Simulation summary

formula	space group	case	functional	remark	result
Hf$_{2}$FePtSb$_{2}$	I-42d	-	MACE-MPA-0 (machine-learned potential)	-	wavenumber of the lowest-lying optical phonon at the Brillouin zone centre (negative if imaginary) 58.07 1/cm
Sn$_{2}$PtS$_{6}$	C2/m	-	PET-OMat-S+D3(BJ) (machine-learned potential)	-	wavenumber of the lowest-lying optical phonon at the Brillouin zone centre (negative if imaginary) 69.38 1/cm
Mg$_{4}$Pt$_{2}$GaPb	P-6m2	-	MACE-MPA-0 (machine-learned potential)	-	wavenumber of the lowest-lying optical phonon at the Brillouin zone centre (negative if imaginary) 14.17 1/cm
C$_{4}$H$_{5}$N$_{3}$Se	P-1	at a pressure of 1.5 GPa	PET-OMat-S+D3(BJ) (machine-learned potential)	-	wavenumber of the lowest-lying optical phonon at the Brillouin zone centre (negative if imaginary) 46.43 1/cm
Nb$_{3}$PtO$_{8}$	Cm	-	SevenNet-0 (machine-learned potential)	-	wavenumber of the lowest-lying optical phonon at the Brillouin zone centre (negative if imaginary) -80.16 1/cm
GaSbAl$_{4}$N$_{2}$P$_{4}$	Cm	-	DFT-PBEsol	-	wavenumber of the lowest-lying optical phonon at the Brillouin zone centre (negative if imaginary) 68.36 1/cm
HfTiAl	P6$_{3}$/mmc	-	MACE-MPA-0 (machine-learned potential)	-	wavenumber of the lowest-lying optical phonon at the Brillouin zone centre (negative if imaginary) 58.42 1/cm
CdBr$_{2}$	-	freestanding sheet, in-plane uniaxial ε = -1%, ⊥ shortest lattice translation	DFT-r2SCAN	-	wavenumber of the lowest-lying optical phonon at the Brillouin zone centre (negative if imaginary) 74.82 1/cm
Ta$_{2}$NbGe$_{2}$	P4/mbm	-	DFT-PBEsol	-	wavenumber of the lowest-lying optical phonon at the Brillouin zone centre (negative if imaginary) 70.76 1/cm
CsNaPdSi$_{2}$	P-6m2	-	DFT (LDA)	-	wavenumber of the lowest-lying optical phonon at the Brillouin zone centre (negative if imaginary) 39.42 1/cm
V$_{3}$WCo$_{2}$Ge$_{3}$	Amm2	-	SevenNet-l3i5 (machine-learned potential)	doubtful: it relaxed to a cell whose proportions differ from the given one's by over 8%	wavenumber of the lowest-lying optical phonon at the Brillouin zone centre (negative if imaginary) 77.88 1/cm
TiMoCo	Imm2	-	DFT-PBEsol	-	wavenumber of the lowest-lying optical phonon at the Brillouin zone centre (negative if imaginary) 159.6 1/cm
YTaO$_{4}$	P-4m2	-	DFT-PBEsol	-	wavenumber of the lowest-lying optical phonon at the Brillouin zone centre (negative if imaginary) -163.2 1/cm; ε$_{∞}$ (isotropic average) 5.921; long-wavelength refractive index n$_{∞}$ averaged over polarisation directions 2.433; extraordinary minus ordinary refractive index -0.263
TiW$_{2}$CuCo$_{8}$	P3m1	-	MACE-MPA-0 (machine-learned potential)	-	wavenumber of the lowest-lying optical phonon at the Brillouin zone centre (negative if imaginary) 48.97 1/cm
NiCuAl$_{4}$	C2/m	-	PET-OMat-S (machine-learned potential)	-	wavenumber of the lowest-lying optical phonon at the Brillouin zone centre (negative if imaginary) 105.4 1/cm
MnZn$_{12}$	Im-3	-	SevenNet-l3i5 (machine-learned potential)	-	wavenumber of the lowest-lying optical phonon at the Brillouin zone centre (negative if imaginary) 47.68 1/cm